Computed values

According to PBEsol, orthorhombic PtIrPr in Imma ([100] axis strained uniaxially by -1%) has a unit-cell parameter a of 5.266 angstrom, a unit cell dimension b of 5.393 angstrom, a lattice parameter c of 7.627 angstrom, a mass per unit volume of 16.20 g/cc, a mean distance to the closest neighbouring atom of 2.809 angstrom and a d_min(Ir–first shell) of 2.681 angstrom.
At the HSE06 level, HfTaPt10 in C2/m shows a computed band gap of 0.00 eV.
At the HSE12s level, ZrAl2Ga in P4/mmm shows an electronic density of states near the Fermi level (within about 0.2 eV) of 0.420 states/eV per atom and an avg. Fermi velocity vF of 7.579 10⁵ m/s.
According to PBEsol, orthorhombic SnSr₂S₄ in Ama2 has an E_f of -1.45 eV per atom.
At the HSE06 level, cubic InNiPdMg in F4̄3m shows a C44 of 68.57 GPa and a ν_VRH of 0.371.
According to AFQMC, tetragonal Sr₂SeH₂ in I4/mmm has a cohesive energy per atom of 3.413 eV per atom.
At the OFR2 level, ZrAl3-type Pd3In in I4/mmm (-1% biaxial strain in the (100) plane) shows a volume per atom of 15.6 Å^3/atom.
According to HSE06, triclinic GaPOS₃ in P1 has a volume per atom of 21.4 Å^3/atom.
According to HSE06, hexagonal Mo₂BGa in P6₃/mmc (remark: doubtful: it includes the strain energy of another functional's geometry) has an E_f of -0.28 eV per atom.
According to HSE06, rhombohedral Ge₇S₂SeTe₄ in R3m has a computed smallest direct gap of 0.902 eV.
According to PBEsol, tetragonal Hg₂ZnTe₃ in I4̄m2 has a volume per atom of 32.2 Å^3/atom.
At the HSE06 level, monoclinic SnAu₄Pd in C2/m (remark: without LO-TO splitting) shows an ω_max(Γ) of 145 1/cm.
At the PBEsol level, monoclinic PdSe₂ in P2₁/c (3 GPa) shows a largest Se–ligand distance in the first coordination shell of 2.504 angstrom and a volume change of -5.469 %.
According to HSE06, orthorhombic In₃B₂P₃As₂ in Imm2 has a computed band gap of 0.73 eV.
At the PET-OMat-S (machine-learned potential) level, trigonal AlGa₅P₄As₂ in P3m1 ([112̄0] axis strained uniaxially by +1%) shows a strain energy per atom of 0.690 meV/atom and an axial stress under uniaxial loading (tensile positive) of 1.008 GPa.
At the HSE06 level, orthorhombic PbMg₃Se₄ in Pmmm shows a lowest optical phonon frequency at Γ (imaginary shown as negative) of 38.05 1/cm.